Computed values

r2SCAN+rVV10 predicts that atomic N adsorbed on bare tetragonal SrTiO3(001), TiO2-ended (coverage 0.83 per nm²) (remark: the real surface's reconstruction is left out; a bond of the surface opens) has a shortest bond from adsorbate N to surface Sr of 2.91 Å, a shortest bond from adsorbate N to surface Ti of 2.09 Å and a shortest bond from adsorbate N to surface O of 1.30 Å.